Task: estimate the RPBE result for the (001) surface of Ta5Ge2As in I4/mcm (slab: large).
Answer: DFT-RPBE adsorption energy E_ads of O -1.364 eV

Q: What does RPBE give for the (001) surface of YRu2Ge2 in I4/mmm?
A: The DFT-RPBE adsorption energy E_ads of O is -0.467 eV.

Task: estimate the RPBE result for the (10-10) surface of Nb4AlSnC2 in P-6m2 (slab: large).
Answer: DFT-RPBE adsorption energy E_ads of O -1.874 eV

Task: estimate the RPBE result for the (110) surface plane of C16 CuAl2.
Answer: DFT-RPBE adsorption energy E_ads of O -1.372 eV

Task: estimate the RPBE result for CaPt5As in R-3 (remark: +0.35 eV on another face).
Answer: DFT-RPBE adsorption energy E_ads of O 0.91 eV

Task: estimate the RPBE result for the (001) surface of Gd2Ni2In in Cmmm (slab: large).
Answer: DFT-RPBE adsorption energy E_ads of O -2.79 eV

Q: What does RPBE give for Mg2Cu3Si in No. 194?
A: The DFT-RPBE adsorption energy E_ads of O is -0.73 eV, the RPBE adsorption energy of CO is -0.64 eV and the RPBE adsorption energy of O relative to that of CO is -0.09 eV.

Q: What does RPBE give for the (211) surface plane of cubic SrNiO3?
A: The DFT-RPBE adsorption energy E_ads of O is 2.22 eV.